At the DFT (PBEsol) level, a (100)-oriented surface of Zn4Se2TeS [I-42m] (film 5.7 angstroms in thickness) shows a conduction band minimum below the vacuum level of 3.68 eV.

At the DFT (PBEsol) level, a Va_S^{×} center in a sheet of ordered GeS0.5Se0.5 (36-site supercell) shows a conduction band minimum below the vacuum level of 3.85 eV.

At the DFT (PBE) level, a (010)-oriented surface of AgCuGeSe3 [Cm] (film 4.1 angstroms in thickness) shows a conduction band minimum below the vacuum level of 4.06 eV.

According to DFT (PBEsol), a 2D slab of Sc6Se3Te2S4 (remark: doubtful) has a conduction band minimum below the vacuum level of 4.95 eV.

According to r2SCAN meta-GGA, a (11-20)-oriented surface of ordered Cd0.8Zn0.2Te [R3m] (film 4.5 angstroms in thickness) has a conduction band minimum below the vacuum level of 3.21 eV.

According to revPBE+D3(BJ), the (110) surface of chalcopyrite MgSiAs2 [I-42d] (4.2 Å film) has a conduction band minimum below the vacuum level of 3.98 eV.

According to DFT (PBE), a (110)-oriented surface of zinc blende HgTe (film 14.1 angstroms in thickness) has a conduction band minimum below the vacuum level of 4.66 eV. Measurements on HgTe (F-43m) find an electron affinity of 5.5 eV.

At the vdW-DF-cx level, a (001)-oriented surface of ordered Ge0.25Si0.75 [C2/m] (13.4 Å thick hydrogen-passivated film) shows a conduction band minimum below the vacuum level of 3.84 eV.

According to DFT (PBEsol), the (11-20) surface of GaAlSb2 [P3m1] (6.6 Å film) has a conduction band minimum below the vacuum level of 4.56 eV.

According to HSE06@PBE, a (111)-oriented surface of cubic diamond (C) (10.3 Å thick hydrogen-passivated film) has a conduction band minimum below the vacuum level of 0.68 eV.

At the HSE06@PBE level, a (11-20)-oriented surface of BaAg2S2 [P-3m1] (film 4.4 angstroms in thickness) shows a conduction band minimum below the vacuum level of 2.44 eV.

According to DFT (PBE), a (010)-oriented surface of SnSi2CGe2 [Cm] (film 7.4 angstroms in thickness) has a conduction band minimum below the vacuum level of 4.28 eV.